First-principles data

optB88-vdW predicts that La2Si (space group Cmcm) has an E_form of -0.47 eV/atom.
LDA gives Ni2Sn3 (space group P-3m1) (remark: doubtful: it includes the strain energy of another functional's geometry) an E_form of -0.10 eV/atom.
LDA gives TaCuGa2 (space group P4/mmm) an E_form of -0.22 eV/atom.
r²SCAN predicts that Li2GeSe3 (space group Cc) has an E_form of -0.91 eV/atom.
LDA predicts that AgBO2 (space group C2/c) (remark: doubtful: it includes the strain energy of another functional's geometry) has an E_form of -1.69 eV/atom.
Measurements on TiB (orthorhombic, Pnma) find a formation enthalpy of -160.2 kJ/mol (298 K). r²SCAN predicts that TiB (space group I4_1/amd) has an E_form of -0.87 eV/atom.
optB86b-vdW gives AgIn2BiI6 (space group R3) (remark: doubtful: it includes the strain energy of another functional's geometry) an E_form of -0.66 eV/atom.
r²SCAN predicts that BaSrIn (space group F-43m) has an E_form of -0.34 eV/atom.
HSE predicts that Ca2AuO2Br (space group R-3m) has an E_form of -2.12 eV/atom.
Experimentally, K2S2O5 (P21/m) has a formation enthalpy of -1534 kJ/mol, or -1.767 eV/atom (298 K). r²SCAN gives K2S2O5 (space group P2_1/m) an E_form of -1.70 eV/atom.
LDA gives Ag4HfTe3S (space group Cm) (remark: doubtful: it includes the strain energy of another functional's geometry) an E_form of -0.27 eV/atom.
r²SCAN gives CaBiN (space group Pmmn) an E_form of -0.56 eV/atom.
MACE-MPA-0 (machine-learned potential) predicts that Ta2Zr3 (space group Fmmm) has an E_form of 0.10 eV/atom.
HSE gives Hf3ZrIn2 (space group P-3m1) an E_form of -0.19 eV/atom.
PET-OMAD-S (machine-learned potential) gives Ag2CdSiSe4 (space group I-42m) an E_form of -0.31 eV/atom.
PET-OMAD-S (machine-learned potential) predicts that Cs2PbCl3I (space group I4mm) has an E_form of -1.59 eV/atom.
optB88-vdW gives WCo8 (space group I4/mmm) (remark: doubtful: it includes the strain energy of another functional's geometry) an E_form of 0.04 eV/atom.
PET-MAD-S 1.6 (machine-learned potential) gives Ru2C (space group Pnnm) an E_form of 0.30 eV/atom.
AM05 gives MgScPtAu (space group F-43m) (remark: doubtful: it includes the strain energy of another functional's geometry) an E_form of -0.88 eV/atom.
r²SCAN gives MgZn3STe3 (space group Amm2) an E_form of -0.69 eV/atom.
MACE-MPA-0 (machine-learned potential) gives Mn2NiPt9 (space group P-3m1) an E_form of -0.27 eV/atom.
In the lab, AuIn2 (Fm-3m) shows a formation enthalpy of -18 kcal/mol (298.15 K). GGA-PBEsol gives blue gold (AuIn2) an E_form of -0.25 eV/atom.
GGA-PBEsol predicts that W3Se4Te2 (space group P-3m1) (remark: doubtful: it includes the strain energy of another functional's geometry) has an E_form of -0.13 eV/atom.
GGA-PBEsol gives LaZrCo2Ga2 (space group P-3m1) an E_form of -0.50 eV/atom.
HSE gives ZnAlGaSe2STe (space group P1) an E_form of -0.81 eV/atom.
r2SCAN+D3(BJ)-ATM gives Cd4HgTe5 (space group R3m) (remark: doubtful: it includes the strain energy of another functional's geometry) an E_form of -0.46 eV/atom.
SCAN+rVV10 predicts that Ta2WSi6 (space group C222) (remark: doubtful: it includes the strain energy of another functional's geometry) has an E_form of -0.35 eV/atom.
LAK gives CaIrCoSi2 (space group I-4m2) an E_form of -0.69 eV/atom.
r²SCAN gives HfTa3N4 (space group Pmmm) an E_form of -1.23 eV/atom.
LAK gives BaCaLa2Rh (space group P4/mmm) (remark: doubtful: it includes the strain energy of another functional's geometry) an E_form of -0.32 eV/atom.
HSE predicts that Na2Cu2ZrSe4 (space group C2/m) has an E_form of -1.09 eV/atom.
HSE gives Ca2MnO2Cl2 (space group I4/mmm) (remark: doubtful: it includes the strain energy of another functional's geometry) an E_form of -2.40 eV/atom.